{"compound": "C1 N4 Ti5", "space_group": "I4/m", "method": "PBE", "total DOS at the Fermi energy [states/eV per atom]": 0.377}
{"compound": "As1 I1 W1", "space_group": "P-6m2", "method": "LDA", "total DOS at the Fermi energy [states/eV per atom]": 0.789}
{"compound": "Ge1 Sn1", "space_group": "C2/m", "system": "+1.5% biaxial strain in the (001) plane", "method": "r2SCAN", "total DOS at the Fermi energy [states/eV per atom]": 0.473}
{"compound": "Nb3 Si1", "space_group": "Pm-3n", "system": "on the lattice of Mo3Si", "method": "r2SCAN", "total DOS at the Fermi energy [states/eV per atom]": 0.992, "polycrystalline shear modulus in the Voigt-Reuss-Hill approximation [GPa]": 139.4, "modulus of elasticity (Hill average) [GPa]": 363.7, "C11 [GPa]": 561.0, "C12 [GPa]": 184.8, "C44 [GPa]": 113.9}
{"compound": "Mo4 Nb2 Ni1 W1", "space_group": "P4/mmm", "system": "+1% biaxial strain in the (001) plane", "method": "PBE", "total DOS at the Fermi energy [states/eV per atom]": 1.268, "mean in-plane stress σ∥ (positive = tensile) [GPa]": 3.435}
{"compound": "Al1 Ru3 Si2 W3", "space_group": "P-62m", "system": "at 2 GPa", "method": "PBE", "total DOS at the Fermi energy [states/eV per atom]": 0.721}
{"compound": "Ga1 Ge2 In1 Te5", "space_group": "P3m1", "system": "at 1 GPa", "method": "LDA", "total DOS at the Fermi energy [states/eV per atom]": 0.374}
{"compound": "MnS", "space_group": "P63/mmc", "system": "+3.38% shear strain between [1-100] and [0001]", "method": "PBE", "total DOS at the Fermi energy [states/eV per atom]": 0.026, "largest atomic spin magnetic moment [μ_B]": 3.877, "E(ε) − E(0) [meV atom⁻¹]": 1.875, "shear component of the stress tensor [GPa]": 1.095, "lab value": "unstrained MnS (α, Fm-3m): ordered moment = 5 μB (for Mn, low temperature, neutron diffraction)"}
{"compound": "Al2 Hf3 Pt1 Ti3", "space_group": "Amm2", "method": "PBE", "total DOS at the Fermi energy [states/eV per atom]": 0.953}
{"compound": "Ir1 Se2", "space_group": "P-3m1", "system": "+2.4% biaxial strain in the (0001) plane, other dimensions held", "method": "rev-vdW-DF2", "total DOS at the Fermi energy [states/eV per atom]": 0.691, "mean Fermi velocity ⟨vF⟩ [10⁵ m/s]": 3.699, "E(ε) − E(0) [meV atom⁻¹]": 15.62, "mean in-plane stress σ∥ (positive = tensile) [GPa]": 4.823}
{"compound": "O6 Ru1 Sr2 Ti1", "space_group": "I4/m", "method": "r2SCAN", "total DOS at the Fermi energy [states/eV per atom]": 0.210, "spin polarization near EF [%]": -100, "largest atomic spin magnetic moment [μ_B]": 1.123}
{"compound": "Ag1 In1 Te2", "space_group": "P3m1", "method": "PBEsol", "total DOS at the Fermi energy [states/eV per atom]": 0.164, "mean Fermi velocity ⟨vF⟩ [10⁵ m/s]": 2.330}
{"compound": "Au1 P1", "system": "sheet", "method": "r2SCAN", "remark": "doubtful", "total DOS at the Fermi energy [states/eV per atom]": 0.477}
{"compound": "I1 Sb1 Zn2", "space_group": "P-6m2", "system": "at 0.5 GPa", "method": "WC", "total DOS at the Fermi energy [states/eV per atom]": 0.325, "mean Fermi velocity ⟨vF⟩ [10⁵ m/s]": 7.138}
{"compound": "hexagonal NiTe", "method": "PBE", "total DOS at the Fermi energy [states/eV per atom]": 0.577, "mean Fermi velocity ⟨vF⟩ [10⁵ m/s]": 5.072}
{"compound": "Pt", "space_group": "Fm-3m", "method": "PBEsol", "total DOS at the Fermi energy [states/eV per atom]": 1.951, "mean Fermi velocity ⟨vF⟩ [10⁵ m/s]": 4.260}